[r2SCAN] monoclinic intermetallic CrRu₂ (100) surface (C2/m), t_film = 4.6 Å: work function = 4.32 eV
[r2SCAN] hexagonal intermetallic KTl (10-10) surface (P6₃/mmc), t_film = 13.9 Å (remark: doubtful): work function = 2.37 eV
[LDA] VP2S6 (R3), sheet, 1 layer: work function = 5.65 eV
[r²SCAN+SOC] YScIr (Pnma), (001) surface, 12.8 Å film: work function = 3.02 eV
[HSEsol] tetragonal intermetallic WFePt₂ (110) surface (P4/mmm), t_film = 7.7 Å: work function = 4.88 eV
[r²SCAN+SOC] monoclinic tantalum molybdenum carbide (Ta₂Mo₂C₃) (C2/m), (001) slab, t_film = 5.2 Å: work function = 3.98 eV
[TASK] tetragonal tantalum iridium aluminum antimonide (Ta₂Ir₂AlSb) (I-42d), (110) slab, t_film = 8.6 Å: work function = 4.01 eV
[HISS+SOC] monoclinic intermetallic NbWMo (100) surface (C2/m), t_film = 7.8 Å: work function = 4.03 eV
[r2SCAN] tetragonal intermetallic Ag₂In₃ (100) surface (P4/mbm), t_film = 7.5 Å: work function = 4.28 eV
[r2SCAN] orthorhombic molybdenum diphosphide (MoP₂) (Cmc2₁), (100) slab, t_film = 6.2 Å: work function = 4.48 eV
[HSE06] Co2Cu2Al (R-3m), (10-11) surface, 6.6 Å film (remark: doubtful): work function = 4.15 eV
[LDA] rhombohedral Sb₃Se₄ (R-3m), 2D sheet, 2-layer: work function = 4.67 eV
[r2SCAN] Hf2SeTe3 (Pm), sheet, 3 layers: work function = 4.89 eV
[HSE06] Zr4Co (Ibam), (010) surface, 6.3 Å film: work function = 3.65 eV
[HSE06] tetragonal intermetallic Cr₄Al (110) surface (I4/m), t_film = 13.6 Å: work function = 3.98 eV
[HSE06] orthorhombic intermetallic SrIrIn₂ (001) surface (Cmcm), t_film = 16.1 Å: work function = 3.62 eV
[r²SCAN+SOC] hexagonal intermetallic La₃Rh₂CuIn₃ (10-10) surface (P-62m), t_film = 19.5 Å: work function = 2.63 eV
[SCAN+rVV10] tetragonal intermetallic MoCu (110) surface (P4/mmm), t_film = 9.0 Å: work function = 4.39 eV
[LDA] orthorhombic intermetallic MnNi₅ (010) surface (Cmmm), t_film = 10.5 Å: work function = 4.89 eV
[r²SCAN+rVV10] HfVS2Se2, sheet: work function = 6.00 eV
[HISS] monoclinic intermetallic Ni₇Zn₃ (010) surface (C2/m), t_film = 3.6 Å (remark: doubtful): work function = 3.97 eV
[HSE06] calcium niobium boride (CaNbB₄), (11-20) surface slab, approximately 8 Å thick: work function = 3.58 eV
[HSE06] Pt4Pd5Zn4 (I4/m), (110) surface, 13.7 Å film: work function = 4.95 eV
[r2SCAN] orthorhombic niobium cobalt boride (NbCo₂B₂) (Cmc2₁), (010) slab, t_film = 14.2 Å: work function = 4.40 eV
[mBEEF] monoclinic intermetallic Sc₂Au₂Zn₃ (100) surface (C2/m), t_film = 8.8 Å: work function = 3.81 eV
[LDA] hexagonal SnTi₄C₂P (11-20) surface (P-6m2), t_film = 4.7 Å: work function = 4.14 eV
[HSE06] rhombohedral intermetallic SrMg₂Ag₂Sn₂ (10-10) surface (R-3m), t_film = 4.1 Å: work function = 3.40 eV
[PBEsol] trigonal tantalum vanadium gallium carbide (TaV₃Ga₂C₂) (P3m1), (11-20) slab, t_film = 5.9 Å: work function = 3.87 eV
[v2-sregTM] YSc2CuAl3Ge2 (Amm2), (010) surface, 11.8 Å film: work function = 3.52 eV
[HSE06] tetragonal intermetallic Y₅PdIn₄ (110) surface (P4/mmm), t_film = 9.9 Å: work function = 3.42 eV
[r2SCAN] orthorhombic tungsten molybdenum nitride (W₃MoN₄) (Pmn2₁), (110) slab, t_film = 8.1 Å: work function = 3.83 eV
[LDA] cubic intermetallic CuInSn (110) surface (F-43m), t_film = 8.9 Å (remark: doubtful): work function = 4.34 eV